According to r2SCAN, a neutral missing tantalum atom (V_Ta) in hexagonal TaNb4N5 (P-6m2, No. 187) (calculated in a cell of 40 atoms) has a mean outward shift of the defect site's first shell of neighbours of 0.076 Å and a largest shift of a host atom of 0.157 Å.
According to PBE, a slab cut parallel to the (010) plane of Fe3Co (approx. thickness: 8 Å, orientation: {110} (parent cubic basis), substitution: Cu for outermost Co) has a calculated band gap of 0.0 eV.